First-principles data

Sr3CoC3N3 (space group P63/m) / r2SCAN+rVV10 / hole mass (harmonic mean over directions): 3.287 m_e
monoclinic P<sub>4</sub>Se<sub>3</sub>S<sub>3</sub> (space group P2<sub>1</sub>) / rev-vdW-DF2 (remark: doubtful: it relaxed to a cell whose proportions differ from the given one's by over 8%) / hole mass (harmonic mean over directions): 1.159 m_e / energy of mixing from P2S3 and P2Se3 in the P21/c structure: 3.481 meV/atom
tetragonal BaSrMgS<sub>2</sub>I<sub>2</sub> (space group I4mm) / r2SCAN meta-GGA / hole mass (harmonic mean over directions): 0.816 m_e / shear modulus (Hill average): 19.48 GPa / Young's modulus (Hill average): 49.31 GPa / energy of mixing from Ba2MgS2I2 and Sr2MgS2I2 in the I4/mmm structure: 0.885 meV/atom / Poisson's ratio (Hill average): 0.265 / longitudinal speed of sound in a polycrystal: 3.744 km/s
monoclinic Pb<sub>4</sub>SSe<sub>3</sub> (space group P2<sub>1</sub>/m) / WC (remark: doubtful) / hole mass (harmonic mean over directions): 0.121 m_e
NaAgGa2Se4 (space group I-4) / r2SCAN meta-GGA / hole mass (harmonic mean over directions): 0.449 m_e / shear modulus (Hill average): 12.41 GPa / Young's modulus (Hill average): 34.11 GPa / highest zone-centre vibration of the computed cell: 256.1 cm⁻¹ / Poisson's ratio (Hill average): 0.375 / longitudinal speed of sound in a polycrystal: 3.625 km/s
orthorhombic MoInO<sub>4</sub> (space group Cmmm) / GAM / hole mass (harmonic mean over directions): 1.481 m_e / largest spin moment on one atom: 0.954 μB
monoclinic CdZnS<sub>2</sub> (space group Cm) / r2SCAN meta-GGA / hole mass (harmonic mean over directions): 0.514 m_e
tetragonal K<sub>2</sub>CdGeS<sub>4</sub> (space group I-42m) / DFT (PBEsol) / hole mass (harmonic mean over directions): 0.852 m_e
monoclinic MgZnGa<sub>4</sub>Se<sub>6</sub>Te<sub>2</sub> (space group C2) / TASK / hole mass (harmonic mean over directions): 0.459 m_e
Tl3AsSeS2 (space group Cm) / DFT (PBEsol) / hole mass (harmonic mean over directions): 0.614 m_e / shear modulus (Hill average): 9.58 GPa / Young's modulus (Hill average): 25.43 GPa / highest zone-centre vibration of the computed cell: 345.2 cm⁻¹ / Poisson's ratio (Hill average): 0.328 / longitudinal speed of sound in a polycrystal: 2.240 km/s
orthorhombic Pb<sub>5</sub>S<sub>2</sub>SeTe<sub>2</sub> (space group Imm2) / DFT-LDA (remark: doubtful: the gap is so narrow that the bands may be inverted) / hole mass (harmonic mean over directions): 0.116 m_e
monoclinic In<sub>2</sub>Al<sub>5</sub>GaTe<sub>3</sub>SeS<sub>4</sub> (space group Cm) / DFT-LDA / hole mass (harmonic mean over directions): 0.303 m_e
monoclinic USeO<sub>5</sub> (space group P2<sub>1</sub>/m) / r2SCAN+D3(BJ)-ATM / hole mass (harmonic mean over directions): 2.395 m_e
monoclinic PbSn<sub>3</sub>Se<sub>4</sub> (space group Pm) / rev-vdW-DF2 / hole mass (harmonic mean over directions): 0.109 m_e
rhombohedral WO<sub>3</sub> (space group R-3c) / DFT (PBEsol) (remark: doubtful) / hole mass (harmonic mean over directions): 1.880 m_e
trigonal CdZn<sub>3</sub>S<sub>2</sub>Te<sub>2</sub> (space group P3m1) / DFT-LDA (remark: doubtful: the gap is so narrow that the bands may be inverted) / hole mass (harmonic mean over directions): 0.153 m_e
orthorhombic SrCaGeS<sub>4</sub> (space group Fdd2) / LMBJ / hole mass (harmonic mean over directions): 1.116 m_e
monoclinic MgZn<sub>3</sub>S<sub>2</sub>Te<sub>2</sub> (space group Pm) / HSE06 hybrid DFT / hole mass (harmonic mean over directions): 0.381 m_e
monoclinic Li<sub>4</sub>SiGeS<sub>6</sub> (space group Cm) / N12 / hole mass (harmonic mean over directions): 1.091 m_e / median energy of the optical transitions: 6.916 eV
orthorhombic Ca<sub>4</sub>MgTe<sub>5</sub> (space group Immm) / r2SCAN meta-GGA / hole mass (harmonic mean over directions): 0.355 m_e / shear modulus (Hill average): 26.52 GPa / Young's modulus (Hill average): 65.59 GPa / Poisson's ratio (Hill average): 0.237 / longitudinal speed of sound in a polycrystal: 4.202 km/s / transverse speed of sound in a polycrystal: 2.468 km/s
monoclinic Mg<sub>4</sub>SnTeSe<sub>4</sub> (space group Cm) / DFT (PBEsol) (remark: doubtful) / hole mass (harmonic mean over directions): 0.948 m_e
BiSb3Se4Te2 (space group Cm) / r2SCAN+D3(BJ) / hole mass (harmonic mean over directions): 0.456 m_e
tetragonal Cs<sub>2</sub>CuAuCl<sub>6</sub> (space group I4/mmm) / PBEsol+U / hole mass (harmonic mean over directions): 0.635 m_e
Fr2HgF2Cl2 (space group I4/mmm) / r2SCAN+rVV10+SOC / hole mass (harmonic mean over directions): 1.990 m_e
triclinic K<sub>4</sub>AsP<sub>3</sub>H<sub>4</sub> (space group P1) / DFT (PBEsol) (remark: doubtful) / hole mass (harmonic mean over directions): 1.786 m_e
monoclinic NaSnF<sub>2</sub>Cl (space group P2<sub>1</sub>/m) / DFT (PBEsol) (remark: doubtful) / hole mass (harmonic mean over directions): 1.489 m_e
triclinic MgHgZn<sub>2</sub>Te<sub>3</sub>Se (space group P1) / r2SCAN meta-GGA / hole mass (harmonic mean over directions): 0.243 m_e / shear modulus (Hill average): 19.08 GPa / Young's modulus (Hill average): 50.33 GPa / energy of mixing from MgHgZn2Te4 and MgHgZn2Se4 in the I-4 structure: 8.679 meV/atom / Poisson's ratio (Hill average): 0.319 / longitudinal speed of sound in a polycrystal: 3.549 km/s
tetragonal Zn<sub>2</sub>SnGeAs<sub>4</sub> (space group I-4) / r2SCAN+D3(BJ) / hole mass (harmonic mean over directions): 0.092 m_e
monoclinic Ga<sub>2</sub>Ti<sub>2</sub>O<sub>7</sub> (space group P2<sub>1</sub>/c) / WC / hole mass (harmonic mean over directions): 1.666 m_e
MgGe2O3 (space group C2/m) / DFT-LDA / hole mass (harmonic mean over directions): 1.477 m_e
trigonal K<sub>2</sub>CuIrH<sub>6</sub> (space group P-3m1) / r2SCAN+D3(BJ) (remark: doubtful) / hole mass (harmonic mean over directions): 2.021 m_e
orthorhombic ScOBr (space group Pmmn) / rVV10 (remark: doubtful) / hole mass (harmonic mean over directions): 1.589 m_e